Calculated properties

Calculations on the reaction SiH(NMe2)3 → Si(NMe2)3* + H* (SiH(NMe2)3 = tris(dimethylamino)silane) at a full inhibitor layer of aniline (bound by aniline → C6H6N* + ½ H2; 2.0 per nm²) on clean (110) surface of tungsten (lateral cell area 1.48 nm², under 10 Pa of gas) with transition-state theory on optB88-vdW//r²SCAN+rVV10 (remark: not checked against measurements; with estimated vibrations) yield a decadic logarithm of the reverse reaction rate constant, k in s⁻¹, at 250 °C of 8.8 and a decadic logarithm of the reaction probability per incident molecule at 250 °C of -5.4. With rev-vdW-DF2, we obtain for the band of the skeletal bend at W bonded to five F and two O (mixed with the skeletal bend at Hf bonded to F and six O; the 3rd highest in wavenumber of 3 such; one mode per cell) at the reacting site after the step O-H* + WF6 → O-WF5* + HF on (-111) facet of monoclinic HfO2 hydroxylated to 2.3 terminal and 2.3 bridging OH sites per nm² (computational cell 1.3 nm² in area) (remark: not checked against measurements; the product may have lower forms; less sure, as it couples to atoms that were held) an IR band intensity per simulation cell (electric field along the surface normal) of 14 km/mol. Calculations on a vacancy–C defect pair (V_Al–C_Al) in alpha-Al2O3 (q = -1, S = 1/2, approximately C1 symmetry) with r²SCAN on HSE06 geometries yield a spin population summed over all Al atoms of -0.01 electrons, a spin population summed over all C atoms of 0.00 electrons and a spin population summed over all O atoms of 1.01 electrons. With DFT (PBEsol), we obtain for C diffusing interstitially in bromellite (BeO) (path: the lowest for long-range travel, charge -2) (remark: a rival form or path lies close; not checked against measurements) a ΔP_min, lowest principal value of the transition-state elastic dipole tensor less the orientational average of the ground-state one (P > 0 for expansion) of -9.9 eV, a second-largest eigenvalue of the migration dipole tensor P_sad − ⟨P_gs⟩, ground state averaged over its orientations, positive sign for dilation of 1.1 eV and a ΔP_max, largest principal elastic dipole of the transition state after subtracting the orientation-averaged ground-state dipole (positive for dilatation of the crystal) of 12.2 eV. Calculations on the Σ17 (530)[001] symmetric tilt grain boundary in β-Sn with DFT (PBEsol) (remark: not checked against measurements; the work of separation may be too high; may depend on the cell's size; the boundary is a wide layer) yield a W_sep of 0.95 J/m^2. With binary-encounter-Bethe (BEB) theory on Hartree-Fock orbitals with an ωB97M-V threshold, we obtain for gaseous GaH(NMe3) (name: hydrido(trimethylamine)gallium) (remark: not checked against measurements) an electron-impact ionisation rate coefficient for Maxwellian electrons at kT = 2 eV of 1.3e-15 m³/s, an electron-impact ionisation rate coefficient for Maxwellian electrons at kT = 3 eV of 6.2e-15 m³/s, an electron-impact ionisation rate coefficient for Maxwellian electrons at kT = 5 eV of 2.7e-14 m³/s and an electron-impact ionisation rate coefficient for Maxwellian electrons at kT = 10 eV of 1.1e-13 m³/s. With optB88-vdW//r²SCAN+rVV10, we obtain for the reaction AlMe3 → AlMe2* + Me* (AlMe3 = trimethylaluminium) at a full inhibitor layer of aniline (bound by aniline → C6H6N* + ½ H2; 1.9 per nm²), less one molecule per cell, on clean (0001) surface of ruthenium (1.57 nm² of surface per supercell) (remark: not checked against measurements; other bonds change too) an apparent barrier (transition state vs. separated reactants) of -2.06 eV and an energy of the adsorbed products relative to the separated reactants of -2.25 eV. Calculations on the reaction O-Ru(EtCp)* + H2O + H2O → O-Ru(OH)* + EtCpH + H2O (co-reactant's ligand exchange; following O-H* + Ru(EtCp)(dmpd) → O-Ru(EtCp)* + Hdmpd; the grafted Ru is bonded to one O and one OH of the surface; dmpd = 2,4-dimethylpentadienyl) on alpha-cristobalite SiO2 (101) surface, single silanol coverage 4.9 /nm² (slab model with a 1.63 nm² lateral cell) with r²SCAN+rVV10 yield a ΔZPE‡ (transition state minus adsorbed state) of -0.19 eV, a zero-point energy correction to the transition-state energy relative to the separated reactants of 0.06 eV and a zero-point correction to the co-adsorption energy of both molecules before reaction of 0.25 eV. Calculations on gaseous FeI(CO)3⁻ (anion of: tricarbonyliodoiron) with ωB97M-V//ωB97X-D3(BJ) (remark: a ground state's spin is unsure) yield a ground-state multiplicity of 3. Calculations on the gas-phase dissociative ionization e⁻ + TaCl4(OMe) → TaCl3(OMe) + Cl⁺ + 2 e⁻ with B2GP-PLYP-D3(BJ)//ωB97X-D3(BJ) (remark: not checked against measurements) yield a thermodynamic threshold (T = 0 K) of 16.90 eV. Calculations on the gas-phase reaction Si(nPr)(OMe)3 → SiH(OMe)3 + propene with ωB97M(2)//PBE0-D3(BJ) (remark: not checked against measurements) yield a reaction enthalpy change, ΔH_rxn (298 K) of 126.2 kJ/mol. Calculations on PHBr⁻(g) → PH(g) + Br⁻(g) with ωB97M-V//ωB97X-D3(BJ) (remark: not checked against measurements) yield a reaction energy for dissociation at 0 K of 1.09 eV. Calculations on the etch step (*Ge)2(*GeH)SiF + HF(g) + H2O(g) → (*Ge)(*GeH)SiF2 + *GeH + H2O(g) (HF breaking the Si-Ge back bond, with H2O as the proton's relay; Ge in place of three of the site's Si neighbours) on (2×1)-reconstructed Si(100) carrying one H on every dimer atom (periodic surface cell, 1.18 nm² in area) with r²SCAN+rVV10 (remark: not checked against measurements) yield a coadsorption energy of the two molecules before reaction (negative = bound) of -0.90 eV, a ΔE (separated reactants → separated products) of -0.76 eV, a ΔE from separated reactants to adsorbed products, prior to desorption of -1.11 eV and an E_des(product) of 0.34 eV. With RPBE//r²SCAN+rVV10, we obtain for the removal of one surface atom as CuH(g) on Cu(111) slab, initially bare, with H surface coverage of 4.6 atoms per square nanometre (periodic surface cell, 0.66 nm² in area) (remark: not checked against measurements; an upper bound) an energy required for removal at the least strongly held site found, any ligands being taken from the surface of 3.13 eV. With PBE0-D3(BJ), we obtain for the gas-phase reaction AlCl2Br → AlClBr + Cl a d(Al-Cl) to the leaving ligand in the reactant of 2.070 Å, a total Wiberg-Mayer bond index to the leaving ligand of 0.96, a reciprocal of the compliance constant of the bond that breaks of 280 N/m, a QTAIM charge of the leaving ligand in the reactant of -0.80 e and an unrelaxed electronic dissociation energy of 472 kJ/mol. With r²SCAN ΔSCF on r²SCAN+rVV10 geometries, we obtain for a Zn atom (in CH3Zn; bonded to C, and to Co of the surface) of reacted ZnMe2 (split into CH3Zn (on Co) and CH3 (on Si)) on (111)-oriented CoSi2 with a bare surface ending in the atomic planes Si, Co, Si (adsorbate coverage of 0.91 per nm²) (remark: its lab check passed, but had no case like this; its calibration, in a metal, may not carry over; other products may be lower) a Zn 2p3/2 core-level binding energy relative to E_F (calibrated against one experimental peak) of 1021.20 eV.